| formula | case | theory | remark | result |
|---|---|---|---|---|
| wurtzite AlN with Zn on 16.7% of the cation sites and Hf on 16.7% of the cation sites | (0001) film at +2% biaxial strain, one quasi-random Al32Zn8Hf8N48 cell, uniform polarization reversal through the layered hexagonal structure | r2SCAN+rVV10 | not checked against measurements | energy barrier to polarisation reversal, ΔE_b 199.3 meV per formula unit; end-point energy difference of the switching path (final minus initial) at fixed dopant arrangement -7.4 meV per formula unit; ferroelectric polarization P_s along c, half of the total reversal 2P_s 108.8 μC/cm² |
| ZrO2 in the polar orthorhombic Pca2_1 structure with Se substituted on 1.56% of the anion sites | uniform switching with interconversion of polar and spacer layers, Zr32O63Se supercell, no external stress | r²SCAN | not checked against measurements | energy barrier to polarisation reversal, ΔE_b 47.0 meV per formula unit; end-point energy difference of the switching path (final minus initial) at fixed dopant arrangement 21.5 meV per formula unit; ferroelectric polarization P_s along c, half of the total reversal 2P_s 49.7 μC/cm² |
| polar o-ZrO2 co-doped on the cation sublattice with Ca (6.25%) and Mo (6.25%) | zero stress, single Zr28Ca2Mo2O64 SQS, homogeneous polarization switching via Pbcm, O ions crossing the cation planes | r²SCAN | not checked against measurements | energy barrier to polarisation reversal, ΔE_b 125.9 meV per formula unit; end-point energy difference of the switching path (final minus initial) at fixed dopant arrangement 2.6 meV per formula unit; ferroelectric polarization P_s along c, half of the total reversal 2P_s 70.1 μC/cm² |
| wurtzite AlN with silicon substituted on 6.25% of cation sites and a compensating cation-vacancy concentration of 2.08% of cation sites | (0001) film, 0% biaxial strain, Al44Si3N48 SQS cell, homogeneous polarization switching via the h-BN-like structure | LDA | not checked against measurements | energy barrier to polarisation reversal, ΔE_b 376.9 meV per formula unit; end-point energy difference of the switching path (final minus initial) at fixed dopant arrangement -0.2 meV per formula unit; ferroelectric polarization P_s along c, half of the total reversal 2P_s 137.7 μC/cm² |
| Pca2₁ HfO2 with an uncompensated oxygen-vacancy concentration of 3.12% of the O sublattice | (111) orientation, 0% equibiaxial strain, Hf32O62 simulation cell, homogeneous switching through the tetragonal (T) phase | LDA | not checked against measurements | energy barrier to polarisation reversal, ΔE_b 76.4 meV per formula unit; end-point energy difference of the switching path (final minus initial) at fixed dopant arrangement 0.0 meV per formula unit; ferroelectric polarization P_s along c, half of the total reversal 2P_s 58.3 μC/cm² |
| vacancy-compensated Sc-doped Pca2₁ Hf0.5Zr0.5O2, Sc on 12.5% of cation sites and vacancies on 3.12% of O sites | biaxially strained (+2%) (001) film, single Hf14Zr14Sc4O62 SQS, coherent polarization reversal through the tetragonal structure | r²SCAN | not checked against measurements; the tetragonal structure is distorted | energy barrier to polarisation reversal, ΔE_b 22.5 meV per formula unit; end-point energy difference of the switching path (final minus initial) at fixed dopant arrangement 5.5 meV per formula unit; ferroelectric polarization P_s along c, half of the total reversal 2P_s 33.5 μC/cm² |
| vacancy-compensated Ga-doped Pca2₁ ZrO2, Ga on 6.25% of cation sites and vacancies on 1.56% of O sites | (111) thin film, in-plane biaxial strain 0%, one Zr30Ga2O63 quasirandom supercell, homogeneous ferroelectric switching along the polar/spacer layer-exchange path | LDA | not checked against measurements | energy barrier to polarisation reversal, ΔE_b 29.2 meV per formula unit; end-point energy difference of the switching path (final minus initial) at fixed dopant arrangement 24.5 meV per formula unit; ferroelectric polarization P_s along c, half of the total reversal 2P_s 44.7 μC/cm² |
| wurtzite GaN alloyed with Ca and Ti at 16.7% and 16.7% of the cation sites, respectively | (0001) film biaxially strained by +2%, one Ga32Ca8Ti8N48 SQS, P reversal in 48 f.u., lowest path found, path unconstrained | r²SCAN | not checked against measurements | energy barrier to polarisation reversal, ΔE_b 70.7 meV per formula unit |
| polar orthorhombic (Pca21) Hf0.5Zr0.5O2 with Ca on 6.25% of the cation sites and compensating vacancies on 3.12% of the O sites | (001) film at -2% biaxial strain, one quasi-random Hf15Zr15Ca2O62 cell, uniform polarization reversal with oxygen crossing the cation planes, through Pbcm | GGA-PBEsol | not checked against measurements | energy barrier to polarisation reversal, ΔE_b 122.6 meV per formula unit; end-point energy difference of the switching path (final minus initial) at fixed dopant arrangement 1.1 meV per formula unit; ferroelectric polarization P_s along c, half of the total reversal 2P_s 63.6 μC/cm² |